freestanding ZrO2 membrane with (111) faces and 5 cation layers, derived from the centrosymmetric Pbcn polymorph, indexing cell 5.0 Å × 5.6 Å × 5.2 Å, H2O uptake of 2 per 48 Å² per side by one-shot HSE06 on r2SCAN+rVV10 orbitals and geometries (remark: not checked against measurements; the Pbcn crystal isn't quite a minimum; it may have no barrier to the lower form; sensitive to the arrangement of H; only metastable; the k-mesh can miss a band edge) -> average ionization potential of the two surfaces 8.30 eV, electron affinity averaged over both surfaces 2.18 eV, computed VBM–CBM gap (counting any surface states) 6.12 eV
AlMe2Cl adsorbed on α-cristobalite SiO2(101) with 4.9 F per nm², coverage 0.61 per nm², intact by r2SCAN+rVV10 -> net Bader charge of the adsorbate 0.05 e, ΔE_vac on adsorption 0.09 eV